Computed values

compound & space group & system & functional & remark & result \\
\hline
cubic Ir2HgGa & Fm-3m & - & LDA & - & lowest optical phonon at the zone centre (negative if imaginary) 104.3 cm⁻¹ \\
trigonal Cd6S4SeTe & P3m1 & - & PET-OMat-S (machine-learned potential) & - & lowest optical phonon at the zone centre (negative if imaginary) 20.73 cm⁻¹ \\
hexagonal Co4InNi & P-6m2 & - & r2SCAN+rVV10 & - & lowest optical phonon at the zone centre (negative if imaginary) 68.77 cm⁻¹ \\
hexagonal RbKNaSb & P-6m2 & - & SevenNet-l3i5 (machine-learned potential) & - & lowest optical phonon at the zone centre (negative if imaginary) 34.91 cm⁻¹ \\
Lu3NbO7 & Pnma & - & MACE-MPA-0+D3(BJ) (machine-learned potential) & - & lowest optical phonon at the zone centre (negative if imaginary) 33.68 cm⁻¹ \\
In2Ga3As2Sb3 & R3m & - & PET-MAD-S 1.6 (machine-learned potential) & - & lowest optical phonon at the zone centre (negative if imaginary) 29.46 cm⁻¹ \\
orthorhombic PtCo5Al6 & Cmmm & - & PET-OMat-S (machine-learned potential) & - & lowest optical phonon at the zone centre (negative if imaginary) 115.6 cm⁻¹ \\
tetragonal AlTi4Mo5 & P4/mmm & - & PET-OMAD-S (machine-learned potential) & - & lowest optical phonon at the zone centre (negative if imaginary) 37.66 cm⁻¹ \\
orthorhombic SbNO2Cl6 & Cmmm & - & SevenNet-l3i5+D3(BJ) (machine-learned potential) & - & lowest optical phonon at the zone centre (negative if imaginary) -380.4 cm⁻¹ \\
hexagonal H4NiNBr3 & P63 & - & PET-OMat-S (machine-learned potential) & - & lowest optical phonon at the zone centre (negative if imaginary) -68.41 cm⁻¹ \\
monoclinic Mg6S3SeTe2 & Cm & - & PET-OMat-S (machine-learned potential) & - & lowest optical phonon at the zone centre (negative if imaginary) 38.83 cm⁻¹ \\
cubic MgNbOsAl & F-43m & - & PBEsol & - & lowest optical phonon at the zone centre (negative if imaginary) 170.8 cm⁻¹; birefringence (extraordinary less ordinary index) 0.000 \\
tetragonal PdAuGa2 & P4/mmm & - & SevenNet-l3i5 (machine-learned potential) & doubtful: it relaxed to a cell whose proportions differ from the given one's by over 8% & lowest optical phonon at the zone centre (negative if imaginary) 23.77 cm⁻¹ \\
tetragonal Ta2CoZn & P4/mmm & - & PET-OMat-S (machine-learned potential) & - & lowest optical phonon at the zone centre (negative if imaginary) 93.25 cm⁻¹ \\
monoclinic CuFe2Se4 & C2/m & - & PBEsol & - & lowest optical phonon at the zone centre (negative if imaginary) 81.26 cm⁻¹ \\
wurtzite ZnS & P63mc & -3% isotropic strain within the (11-20) plane & Stillinger-Weber (force field) & - & lowest optical phonon at the zone centre (negative if imaginary) 111.2 cm⁻¹ \\